{"compound": "one Cu atom on free-standing pristine monolayer 1T-PtS2", "method": "rev-vdW-DF2 on r²SCAN+rVV10 geometries", "remark": "the same calculation in r2SCAN+rVV10 missed its lab check", "E_b at the lowest-energy site, relative to the free atom (positive = bound) [eV]": 1.83, "E_TS (through-sheet penetration, free atom = 0) [eV]": 0.43}
{"compound": "divanadium hydride", "space_group": "I41/amd", "system": "r²SCAN geometry", "method": "r²SCAN + Boltzmann transport with a constant relaxation time", "remark": "this method missed its lab check on Hall coefficients for a constant mean free path", "normal Hall coefficient at 295 K (low field along a, negative for n-type conduction) [×10⁻¹⁰ m³/C]": 1.78, "ordinary Hall coefficient R_0 in the low-field limit (T = 295 K, H ∥ c, negative for electrons) [×10⁻¹⁰ m³/C]": 1.02, "ordinary R_H at 295 K (low-field limit, directional average, negative if electron-like) [×10⁻¹⁰ m³/C]": 1.53}
{"compound": "α-quartz silicon(IV) oxide", "space_group": "P3221", "system": "interstitial H neighboring an O interstitial, q = 0, S = 1/2, approximately C1 symmetry", "method": "DD-PBE0 on HSE06 geometries", "total spin-up minus spin-down population of the H atoms [electrons]": 0.01, "total spin-up minus spin-down population of the O atoms [electrons]": 1.00, "total spin-up minus spin-down population of the Si atoms [electrons]": -0.02}
{"compound": "Ru(CH2CHCH2)2 + O → Ru(CH2CHCH2) + CH2CHCH2O reaction with all species adsorbed on Ru(0001)", "method": "rev-vdW-DF2", "remark": "this method missed its lab check; the path may rise further; a lower path, on which other bonds change too, may exist; the barrier may be far too high, as the path may not begin at the reactant's lowest pose; only an estimate, as no saddle converged", "E_TS − E_IS, with the reactants adsorbed separately as the initial state [eV]": 1.92}